GdCu (Pm-3m), (110) surface, 9.7 Å film
functional: DFT-r2SCAN
calculated E_gap: 0.00 eV

stannite Cu2HgGeS4 (I-42m), Zn substituting for Cu, 1 in 8
functional: DFT-HSE06
calculated widest gap in the density of states around E_F: 0.932 eV
calculated occupied-unoccupied gap: 0.000 eV
experimental value: undoped Cu2HgGeS4 (high-temperature orthorhombic, Pmn21): band gap 1.6 eV

K2NiF6 (potassium hexafluoronickelate) (Fm-3m, #225), (110) face, 8.6 Å slab
functional: DFT-r2SCAN
electron affinity (EA): 6.39 eV

hafnium titanium nitride HfTi4N4 (I4/m, #87), (001) face, 8.4 Å slab
functional: EV93
work function φ: 2.33 eV

Hf3Te2 (I4/mmm)
functional: optB88-vdW
electronic density of states near the Fermi level (within about 0.4 eV): 0.615 states/eV per atom

yttrium germanide Y5Ge3 (P6_3/mcm, #193), La_Y center (8-fold site), 1/20 substitution
functional: DFT-HSE06
energy of substitution: 0.45 eV

tantalum tungsten tin sulfide TaW2SnS8, neutral Va_S center (next to 2 Sn and 1 W) in a sheet, vs. pure elements, 36 atoms/cell
functional: DFT-HSE06
remark: doubtful: it includes the strain energy of another functional's geometry
formation enthalpy: 0.44 eV

AsSc4Se3 (I4/mmm, #139), P_As center, 1/4 substitution
functional: HSE12
electronic density of states near the Fermi level (within about 0.4 eV): 0.312 states/eV per atom

C4HfSi2W(11-20) slab (P3m1, #156), 8.0 Å slab
functional: r²SCAN+SOC
ionisation energy: 4.08 eV

AsKO6Se(11-20) slab (P312, #149), 9.7 Å slab
functional: SevenNet-0 (machine-learned potential)
γ_surf: 0.38 J/m2

niobium telluride Nb2Te3 (C2/m, #12), (100) face, 18.6 Å slab
functional: DFT-PBEsol
calculated E_gap: 0.00 eV

Al7AsGaN7 (Pm, #6)
functional: revTPSS
calculated occupied-unoccupied gap: 0.000 eV